DFT results

Crystal	Case	Functional	Remark	Result
MoF2* → MoF* + F* on Mo(110) precovered with 8.0 N/nm²	1.12 nm² of surface per periodic cell	rev-vdW-DF2	this method puts whole depositions too far uphill; the surface itself rearranges	reaction energy at infinite separation of the adsorbed species 0.11 eV
gaseous Ni(iPr-amd)⁻	singlet, rearranged, anion of: (N,N'-diisopropylacetamidinato)nickel	ωB97X-D3(BJ)	lacks the spin-orbit correction	ZPE correction 6.626 eV
a-HfO2 (6.7 OH/nm²)	N atom (bonded to 2 C and Zr, and to Hf of the surface) of intact adsorbed Zr(NMe2)4, at a coverage of 0.84/nm²	PBEsol ΔSCF on r²SCAN+rVV10 geometries	not checked against measurements; one small patch, and a learned potential made the glass; at best metastable, as a reacted form is lower; a bond of the surface opens	N 1s CLS (reference: N coordinated to 2 C and 1 Zr in a free Zr(NMe2)4 molecule) -0.08 eV
hydroxylated MgO(111), with 13.1 bridging OH per nm²	Al atom (bonded to 2 C and Cl, and to O of the surface) of intact adsorbed AlMe2Cl, coverage 1.09 per nm²	r²SCAN ΔSCF on r²SCAN+rVV10 geometries	its lab check passed, but had no case like this; its calibration, in a metal, may not carry over	Al 2p3/2 XPS binding energy referred to the vacuum level of the surface before adsorption and calibrated to a single measured peak 76.50 eV
N_O in amorphous In-Ga-Zn-O (In:Ga:Zn = 4:2:3)	original local environment of the O site: 1 Ga at 1.82 Å, 2 Zn at 1.97 and 2.02 Å, 1 In at 2.26 Å	HISS	a learned potential made the glass; not checked against measurements, and a related check on crystals missed; a single hole may be bound too weakly; one site in one model	effective U of the defect -0.18 eV
the gas-phase dissociative ionization e⁻ + AsHMe → AsMe + H⁺ + 2 e⁻	-	ωB97M-V//ωB97X-D3(BJ)	not checked against measurements	reaction threshold energy from thermochemistry at 0 K 16.34 eV
a free-standing (100) film of 5 cation layers cut from α-PbO2-type (Pbcn) GeO2	indexed on a 4.3 × 5.3 × 4.8 Å cell, bare	r²SCAN+rVV10	not checked against measurements; the k-mesh can miss a band edge	average ionization potential of the two surfaces 8.77 eV; electron affinity E_vac − EC (avg. of both sides) 6.35 eV; calculated energy band gap (counting any surface states) 2.43 eV
the (33-61) twin boundary in WC-type TaN	-	r2SCAN	not checked against measurements; the cut leaves faces that lie above the crystal's plain ones	work of separation into two free surfaces 4.26 J/m2
V_O with added N near the a-Al2O3/a-InGaZnO4 interface	0.4 Å into the a-Al2O3 from interface 2	HSE06	one site in one model; includes a wider rearrangement of the stack; an unsure charge correction; this method missed its lab check	ε(+4/+2) − E_VBM, a-InGaZnO4 1.88 eV
Rh(CO)2* → Rh(CO)* + CO* on Si-terminated RhSi(011) (MnP-type, b < a < c)	-	harmonic transition-state theory on r²SCAN+rVV10//rev-vdW-DF2	the same calculation in rev-vdW-DF2 missed its lab check on barriers	log₁₀ of the forward rate constant kf (s⁻¹) at 200 °C 1.6; log₁₀ of the forward rate constant kf (s⁻¹) at 300 °C 3.5; log₁₀ of the forward rate constant kf (s⁻¹) at 400 °C 4.9; log10 of the reverse rate coefficient in s⁻¹ per surface site at 300 °C, for unit coverages of the reacting species 9.6
gas-phase electron-impact dissociative ionization SiCl3(OSiH3) + e⁻ → Cl⁺ + SiCl2(OSiH3) + 2e⁻	-	r²SCAN-D4//ωB97X-D3(BJ)	not checked against measurements	reaction threshold energy from thermochemistry at 0 K 17.71 eV
a-Al2O3 (7.2 OH/nm²)	Cl atom (bonded to B; accepting an H bond from O; one of 3 alike) of intact adsorbed BCl3, at a coverage of 0.90/nm²	r²SCAN ΔSCF on r²SCAN+rVV10 geometries	its lab check passed, but had no case like this; one small patch, and a learned potential made the glass; the surface is metastable, as it has a lower form; a bond of the surface opens	Cl 2p3/2 XPS binding energy referred to the vacuum level of the surface before adsorption and calibrated to a single measured peak 204.19 eV
hydrogenated silicon-rich silicon nitride (SRN, a-SiN:H, H atomic fraction 13%) represented by Si52N56H16	reaction Si-N + H2 → Si-H + H-N of one molecule with one Si-N bond, one 1.79 Å Si–N linkage selected for low TS energy, attack at the Si center bearing 2 N and 2 Si, leaving N bridging 3 Si at 112° and 115° to the linkage	transition-state theory on r²SCAN+rVV10	not checked against measurements; the glass is a bond-switching model; the attacked bond doesn't fully break; no tunnelling or back reaction	log10 prefactor (s⁻¹, incl. ZPE term, 25 °C) 12.9; log10(k/s⁻¹) at 400 °C, with the molecule already next to the bond 4.2; log10 per-bond rate (s⁻¹, equilibrated with 1 bar of gas, 400 °C) -3.5; log10 prefactor (s⁻¹, incl. ZPE term, 400 °C) 12.4; log10(k/s⁻¹) at 900 °C, with the molecule already next to the bond 7.4; log10 per-bond rate (s⁻¹, equilibrated with 1 bar of gas, 900 °C) 0.8
Si-I	substitutional iridium (IrSi), +1 charge state, excluding phonon scattering by free carriers	r²SCAN + T-matrix and Boltzmann transport	this method missed its lab check on dopants that give free carriers; rough, as it's largely extrapolated to long waves	300 K lattice thermal conductivity at a defect density of 1E21 cm-3 16.3 W/(m K)
the gas-phase reaction N2O → N2 + O	-	r²SCAN-D4//PBE0-D3(BJ)	not checked against measurements	heat of reaction, ΔH, at 298 K 220.3 kJ/mol
clean Si0.25Ge0.75(001)-2×1	band of the antisymmetric Ge-H stretch of GeH3 bonded to Si (one mode per cell) at the reacting site after the step GeH4(g) → GeH3* + H* (at the two atoms of one dimer (bare Si and bare Si)), cell covering 2.5 square nanometres	r²SCAN+rVV10	the product may have lower forms	harmonic frequency ω 2142 cm^-1; anharmonic frequency (Morse estimate) 2064 cm^-1; harmonic freq. (deuterated, H → D) 1527 cm^-1
C-type O3Sc2	lithium at an interstitial site (Li(i))	HSE06	-	shortest Li–O separation, defect charge +1 1.78 Å; shortest Li–O separation, defect charge 0 1.76 Å
bare Pt(111) surface	reaction Ru(tmm)(CO)3 → Ru(tmm)(CO)2* + CO* (Ru(tmm)(CO)3 = tricarbonyl(trimethylenemethane)ruthenium) at a full inhibitor layer of (dimethylamino)trimethylsilane (bound by SiMe3(NMe2) → SiC5H14N* + ½ H2; 1.8 per nm²), less one molecule per cell,, 1.67 nm² supercell, gas pressure 10 Pa	transition-state theory on r²SCAN+rVV10	not checked against measurements; with estimated vibrations	Arrhenius activation energy Ea with the adsorbed state as initial state, T = 250 °C 0.30 eV; log10 of the prefactor of the reaction from the adsorbed state in s⁻¹ at 250 °C 13.1; base-10 logarithm of the unimolecular rate constant from the adsorbed state in s⁻¹ at 250 °C 10.2; log10 of the reverse rate constant in s⁻¹ at 250 °C 8.9; log10(forward TOF / s⁻¹) at 250 °C, without the back reaction 4.2
gaseous Ir(CO)2(NO)	name: dicarbonyl(nitrosyl)iridium	ωB97M-V//ωB97X-D3(BJ)	-	N 2p character of the added electron's orbital in the geometry-optimised anion 38 %; O 2p character of the added electron's orbital in the geometry-optimised anion 35 %; C 2p character of the added electron's orbital in the geometry-optimised anion 19 %; share of the attached electron's orbital in the relaxed anion not accounted for by the isolated atoms' occupied shells 6 %; r_rms (added-electron orbital, anion at its optimized geometry) 2.2 Å
Ti segregated at the Σ7 (21-30)[0001] symmetric tilt grain boundary in hcp Ru	Γ = 1/0.61 atoms/nm²	RPBE	only its sign in r2SCAN was checked against measurements; the host has moments that may be an artifact	Rice-Wang strengthening energy per solute atom (positive = strengthening, negative = embrittling), solute left at its as-cleaved site 0.28 eV
intermediate of the gas-phase silylation Pt(acac)2 + SiH4 → Pt(SiH3)(acac) + Hacac	singlet, whose only reacting bonds are the old Pt-O and the new Pt-Si; Hacac: acetylacetone (enol), acac: acetylacetonate	ωB97X-D3(BJ)	-	entropy relative to the separated reactants at 298 K and 1 bar -118.8 J/(mol K); internuclear distance R(Pt–H) of the additional bond between the two reactant fragments 1.54 Å; Mayer bond order of the extra platinum–hydrogen bond connecting the two reactant fragments 0.87; net Hirshfeld charge on the first reactant moiety 0.10 e
cyclo[C(CH2CH3)(SiI3)CHCHCHCH] adsorbed on Si-terminated CoSi2(111)	-	RPBE//rev-vdW-DF2	the same calculation in rev-vdW-DF2 missed its lab check	adsorption energy (negative values indicate binding) 0.33 eV; formation energy w.r.t. CH4(g) + SiH4(g) + HI(g) + H2(g) 6.90 eV
bare Cu(111) surface	reaction Ru(tmm)(CO)3 → Ru(tmm)(CO)2* + CO* (Ru(tmm)(CO)3 = tricarbonyl(trimethylenemethane)ruthenium) at a full inhibitor layer of acetylacetone (enol) (bound by Hacac → C5H7O2* + ½ H2; 2.7 per nm²), less one molecule per cell,, cell footprint 1.48 nm²	r²SCAN+rVV10	not checked against measurements; an unconfirmed saddle; the inhibitors move aside, over an unknown barrier	transition-state energy relative to the separated reactants -0.61 eV; surface reaction barrier starting from the adsorbed state 0.47 eV; ΔE‡ shift of the TS level by the inhibitor (inhibited − uninhibited, best site on each) 0.15 eV
amorphous In2O3 (a-In2O3)	O atom (bonded to 3 In; 3.75 Å from the defect) at interstitial H (charge +1; as a hydroxyl; nearest metals In at 2.9 Å, In at 2.9 Å, In at 2.9 Å, In at 3.1 Å and In at 3.1 Å)	LAK on r²SCAN geometries	such values missed their lab check; a learned potential made the glass	¹⁷O quadrupolar coupling constant C_Q 5.58 MHz
gas-phase electron-impact dissociative ionization NH3 + e⁻ → H⁺ + NH2 + 2e⁻	-	r²SCAN-D4//ωB97X-D3(BJ)	-	reaction threshold energy from thermochemistry at 0 K 17.96 eV
reaction Ru(Me-amd)(CO)2* → Ru(Me-amd)(CO)* + CO* on Al-terminated RuAl(100)	Me-amd: N,N'-dimethylacetamidinate	r²SCAN+rVV10//rev-vdW-DF2	this method puts whole depositions too far uphill	reaction energy at infinite separation of the adsorbed species 0.95 eV
gaseous Mo(PF3)3⁺	doublet, cation of: tris(trifluorophosphine)molybdenum	r²SCAN-D4//ωB97X-D3(BJ)	-	electronic energy of the S = 3/2 state relative to the S = 1/2 state 0.36 eV
Al(N(CH3)2)(C2H5)2* → Al(C2H5)2* + N(CH3)2* on Al3Sc(111) (mixed Al/Sc termination)	-	RPBE//rev-vdW-DF2	-	activation energy from the adsorbed reactant 0.63 eV; transition-state energy relative to the gas-phase reactant 0.33 eV
the aqueous cleavage of the Si-Si bond of SiH2(OH)-Si(SiH3)2GeH3 (a cluster model of SiGe) by HF	3 further explicit waters, etchant at 1 mol/L, associative path	LC-ωPBE-D3(BJ)/SMD//B3LYP-D4	this method missed its lab check	Gibbs free energy barrier at 25 °C (largest rise from the reactants or any preceding minimum) 78.6 kJ/mol; log₁₀(k_TST/s⁻¹) per bond (25 °C, [etchant] = 1 M) -1.0
gaseous Ru(OH)2F4	-	PBE0-D3(BJ)//ωB97X-D3(BJ)	the singlet is spin-contaminated, so the true gap may be twice this; spin-contaminated	relative energy of the singlet (triplet taken as zero) 14.2 kJ/mol
the gas-phase dissociative electron attachment e⁻ + FeF(CO)2 → FeF(CO)⁻ + CO	-	PBE0-D3(BJ)//ωB97X-D3(BJ)	not checked against measurements; a ground state's spin is unsure	reaction threshold energy from thermochemistry at 0 K -0.34 eV
amorphous In-Ga-Zn oxide (In:Ga:Zn = 2:1:3)	O atom (bonded to 2 In and 1 Ga; 3.71 Å from the defect) at interstitial H (charge -1; as a hydroxyl; nearest metals Zn at 2.5 Å, Zn at 2.6 Å, In at 2.7 Å, In at 2.9 Å and Zn at 2.9 Å)	r2SCAN	such values missed their lab check; a learned potential made the glass; it may ionize in a larger cell; metals trap two of the electrons, and in HSE06 such forms are almost never as stable as charge +1	¹⁷O quadrupolar coupling constant C_Q 4.22 MHz; quadrupole asymmetry parameter η 0.32